Calculated properties

Sr2ScAg3Sn4 intermetallic [No. 115] by DFT (r2SCAN) => reflectance trough wavelength 460 nm, reflectance at the dip 41 %
BaAg4In2 intermetallic [No. 140] by DFT (r2SCAN) => reflectance trough wavelength 650 nm, reflectance at the dip 51 %
ScAgZn4 intermetallic [No. 216] by DFT (r2SCAN) => reflectance trough wavelength 460 nm, reflectance at the dip 40 %
TiVNi [P4/nmm] by DFT (r2SCAN) => reflectance trough wavelength 490 nm, reflectance at the dip 52 %
Ta2Nb5Au [I4/mmm] by DFT (r2SCAN) => reflectance trough wavelength 420 nm, reflectance at the dip 53 %
magnesium nickel antimonide MgNi4Sb [No. 216] by DFT (r2SCAN) => reflectance trough wavelength 390 nm, reflectance at the dip 47 %
yttrium platinum phosphide YPtP [No. 194] by DFT (r2SCAN) => reflectance trough wavelength 390 nm, reflectance at the dip 32 %
VW2Ir3 intermetallic [No. 47] by DFT (r2SCAN) => reflectance trough wavelength 610 nm, reflectance at the dip 55 %
CaMg9Ni3 intermetallic [No. 12] by DFT (r2SCAN) => reflectance trough wavelength 690 nm, reflectance at the dip 65 %
Sr5Ga5Bi intermetallic [No. 187] by DFT (r2SCAN) => reflectance trough wavelength 520 nm, reflectance at the dip 49 %
calcium platinum tin silicide CaPt2SnSi [No. 129] by DFT (r2SCAN) => reflectance trough wavelength 400 nm, reflectance at the dip 33 %
SrCaGa3 intermetallic [No. 63] by DFT (r2SCAN) => reflectance trough wavelength 430 nm, reflectance at the dip 39 %